First-principles data

According to hybrid DFT (HSE06), Mn1 Pt8 (No. 139) has a density of states within about 0.2 eV of the Fermi level of 0.552 states/eV per atom, a spin polarisation near the Fermi level of 1.20 % and a largest spin moment on one atom of 4.324 μB.
At the hybrid DFT (HSE06) level, Ga2 N1 P1 (No. 123) shows a density of states within about 0.2 eV of the Fermi level of 0.306 states/eV per atom and a mean Fermi velocity of 5.797 10⁵ m/s.
At the HSE12 level, Al3 Co1 Ni1 Ru1 (No. 99) ((001)-plane biaxial strain: +2%) shows a density of states within about 0.2 eV of the Fermi level of 0.174 states/eV per atom, an energy relative to the unstrained cell of 12.03 meV/atom and a mean in-plane stress, positive in tension of 7.780 GPa.
According to WC, Ag1 Al4 Y1 (No. 71) (in the unit cell of MgYAl<sub>4</sub>) has a density of states within about 0.2 eV of the Fermi level of 0.433 states/eV per atom.
According to sX-LDA, LuCu4Ga (Cmmm) has a density of states within about 0.2 eV of the Fermi level of 0.319 states/eV per atom.
At the SCAN level, ordered Sn<sub>0.5</sub>Ge<sub>0.25</sub>Si<sub>0.25</sub> (No. 25) shows a density of states within about 0.2 eV of the Fermi level of 0.045 states/eV per atom.
At the DFT-LDA level, Cr1 Ir1 Ta2 (No. 123) shows a density of states within about 0.2 eV of the Fermi level of 0.651 states/eV per atom and a mean Fermi velocity of 4.017 10⁵ m/s.
According to DFT-LDA, YNiGe (P4/nmm) has a density of states within about 0.2 eV of the Fermi level of 0.912 states/eV per atom.
At the DFT (PBEsol) level, As1 Au3 Te4 (No. 121) (+2.25% biaxial (001) strain at constant perpendicular cell length) shows a density of states within about 0.2 eV of the Fermi level of 0.498 states/eV per atom, an energy relative to the unstrained cell of 11.57 meV/atom and a mean in-plane stress, positive in tension of 2.578 GPa.
At the DFT (PBEsol) level, Mn1 Pd5 (No. 65) shows a density of states within about 0.2 eV of the Fermi level of 1.158 states/eV per atom, a spin polarisation near the Fermi level of 13.12 %, a shear modulus (Hill average) of 66.60 GPa, a Young's modulus (Hill average) of 178.7 GPa, a largest spin moment on one atom of 3.906 μB and a Poisson's ratio (Hill average) of 0.341.
At the hybrid DFT (HSE06) level, Ba1 P2 Ti1 (No. 166) shows a density of states within about 0.2 eV of the Fermi level of 0.144 states/eV per atom, a shear modulus (Hill average) of 42.92 GPa, a Young's modulus (Hill average) of 108.3 GPa, an elastic constant C11 of 119.8 GPa, an elastic constant C12 of 39.08 GPa and an elastic constant C13 of 54.70 GPa.
According to SOGGA, Ga6 Hf1 Sc1 (No. 123) (remark: doubtful) has a density of states within about 0.2 eV of the Fermi level of 0.243 states/eV per atom.
According to DFT (PBEsol), Mn1 P1 Zn1 (No. 129) (remark: doubtful: it relaxed to a cell whose proportions differ from the given one's by over 8%) has a density of states within about 0.2 eV of the Fermi level of 0.589 states/eV per atom, a spin polarisation near the Fermi level of -1.98 %, a shear modulus (Hill average) of 73.14 GPa, a Young's modulus (Hill average) of 190.2 GPa, an elastic constant C11 of 260.7 GPa and an elastic constant C12 of 87.01 GPa.
According to DFT-LDA, kotulskite (palladium monotelluride) (ε_[1-100] = -1.2%, uniaxial) has a density of states within about 0.2 eV of the Fermi level of 0.493 states/eV per atom, a mean Fermi velocity of 5.945 10⁵ m/s, an energy relative to the unstrained cell of 0.703 meV/atom and a uniaxial stress, positive in tension of -0.844 GPa.
According to WC, Ag1 Sn2 (No. 166) has a density of states within about 0.2 eV of the Fermi level of 0.528 states/eV per atom.
At the r2SCAN-L level, N5 Nb1 Ta3 V1 (No. 156) shows a density of states within about 0.2 eV of the Fermi level of 0.053 states/eV per atom.
According to rSCAN, Au1 Ga2 In1 (No. 123) has a density of states within about 0.2 eV of the Fermi level of 0.381 states/eV per atom.
At the DFT-LDA level, C1 Ga1 Hf2 (No. 160) shows a density of states within about 0.2 eV of the Fermi level of 0.285 states/eV per atom and a mean Fermi velocity of 5.723 10⁵ m/s.
At the r2SCAN+rVV10 level, Ir3Zn (P-6m2) shows a density of states within about 0.2 eV of the Fermi level of 0.885 states/eV per atom and a mean Fermi velocity of 4.238 10⁵ m/s.
At the r2SCAN+SOC level, B1 Ga1 Hf1 Ti2 (No. 123) shows a density of states within about 0.2 eV of the Fermi level of 0.577 states/eV per atom.
According to hybrid DFT (HSE06), Cu1 Zn1 (No. 187) has a density of states within about 0.2 eV of the Fermi level of 0.256 states/eV per atom and a mean Fermi velocity of 12.19 10⁵ m/s.
At the DFT (PBEsol) level, Ge1 Sc3 Se2 (No. 71) shows a density of states within about 0.2 eV of the Fermi level of 0.329 states/eV per atom, a shear modulus (Hill average) of 55.48 GPa, a Young's modulus (Hill average) of 137.1 GPa, a Poisson's ratio (Hill average) of 0.235, a longitudinal speed of sound in a polycrystal of 5.614 km/s and a transverse speed of sound in a polycrystal of 3.303 km/s.
According to HSEsol, Hf1 Mo2 Si6 (No. 21) (remark: doubtful: the average over energy may be far from the value at the Fermi level itself, and can even change the other way) has a density of states within about 0.2 eV of the Fermi level of 0.138 states/eV per atom.
At the hybrid DFT (HSE06) level, Au1 Sr2 (No. 58) ((010)-plane biaxial strain: -1.2%) shows a density of states within about 0.2 eV of the Fermi level of 0.550 states/eV per atom, an energy relative to the unstrained cell of 1.320 meV/atom and a mean in-plane stress, positive in tension of -0.354 GPa.